| Compound | Case | Functional | Remark | Energy of the transition state less that on the clean surface, both relative to the gas [eV] |
|---|---|---|---|---|
| CH₃CH(CH₃)OH(ad) → CH₃CH(CH₃)O(ad) + H(ad) on Cp/Mo(110) (Cp precoverage 2.3 × 10¹⁴ cm⁻²) | slab area 1.75 × 10⁻¹⁴ cm² per cell | r2SCAN+rVV10//rev-vdW-DF2 | the same calculation in rev-vdW-DF2 missed its lab check on clean surfaces' barriers; the clean surface's cell may differ in width | 0.21 |